Simulation summary

Task: estimate the r²SCAN+rVV10 result for a free-standing (0001) film of 4 cation layers cut from wurtzite (P63mc) ZnO (bare, faces named by its polarization as cut) (remark: not checked against measurements; the film left that phase as it relaxed, and what it became depends on the search).
Answer: surface excess stress per side of the slab, parallel to the 3.23 Å cell axis (negative if compressive) -8.08 N/m, half the slab's total excess 2D stress perpendicular to the 3.23 Å lattice vector (tensile positive) -8.07 N/m and magnitude of the excess shear force per unit length per face along the 3.23 Å cell edge 0.00 N/m